Simulation summary

Formula & Symmetry & Method & Result \\
\hline
monoclinic Tl$_{2}$NdSmS$_{4}$ (thallium neodymium samarium sulfide) & P2/m, #10 & r2SCAN+rVV10 & effective hole mass along the ab-plane normal 0.22 m_0; hole mass along the b-axis 0.51 m_0; hole effective mass along [100] 0.51 m_0 \\
tetragonal intermetallic La$_{2}$Au$_{3}$Ga$_{4}$Al & P$\bar{4}$m2, #115 & r2SCAN & E$_{form}$ -0.75 eV/atom \\
orthorhombic RbBa$_{2}$NpS$_{5}$ (rubidium barium neptunium sulfide) & Immm, #71 & r2SCAN+rVV10 & shortest Np–S bond length 2.57 Å; shortest Ba–S bond length 3.09 Å; shortest Rb–S bond length 3.76 Å \\
trigonal Se$_{2}$Te$_{4}$W$_{3}$ & P3m1, #156 & r2SCAN+rVV10 & ρ 9.14 g/cc \\
monoclinic Y$_{2}$Nb$_{2}$C$_{3}$ (yttrium niobium carbide) & C2/m, #12 & r2SCAN & mean atoms-in-molecules (AIM) charge on Y 1.73 e; mean atoms-in-molecules (AIM) charge on Nb 1.22 e; mean atoms-in-molecules (AIM) charge on C -1.96 e \\
orthorhombic intermetallic Sr$_{4}$PdPt$_{3}$ & Pmm2, #25 & r2SCAN & real dielectric function ε$_{1}$(633 nm) 3.2; ε$_{2}$ at 633 nm 12 \\
triclinic C$_{14}$H$_{10}$N$_{4}$O$_{6}$Zn & P$\bar{1}$, #2 & r2SCAN+rVV10 & C44 6.0 GPa; C55 16.5 GPa; C66 7.7 GPa; C14 3.9 GPa; C15 -12.8 GPa; C16 -7.9 GPa \\
tetragonal Rb$_{2}$Na$_{4}$Be$_{2}$O$_{5}$ (rubidium sodium beryllium oxide) & P4$_{2}$/mnm, #136 & r2SCAN & mean atomic volume 14.0 Å^3/atom \\
trigonal intermetallic CaY$_{3}$Pt$_{8}$ & P3m1, #156 & r2SCAN & unscreened intraband plasma energy 2.91 eV; lowest bare plasma energy over all polarisations 2.82 eV; localised surface plasmon Q factor (−ε$_{1}$/ε$_{2}$) for 633 nm light 0.02; solar absorptivity of the opaque material 41 %; visible light transmittance of a 10 nm film 22 %; energy width ΔE of the hyperbolic window 0.00 eV \\
Ba2ScAlS5 & Cmc2_1, No. 36 & r2SCAN+rVV10 & mean atoms-in-molecules (AIM) charge on Ba 1.48 e; mean atoms-in-molecules (AIM) charge on Sc 1.87 e; mean atoms-in-molecules (AIM) charge on Al 2.33 e; mean atoms-in-molecules (AIM) charge on S -1.43 e \\
hexagonal AsCl$_{4}$Hg$_{3}$InS & P6$_{3}$mc, #186 & r2SCAN+rVV10 & computed min. direct gap (incl. SOC) 2.84 eV \\
SrAsS3 & P21/c & HSE06 & computed minimum vertical gap between the valence and conduction bands 3.34 eV; computed band-gap energy (incl. SOC) 3.19 eV \\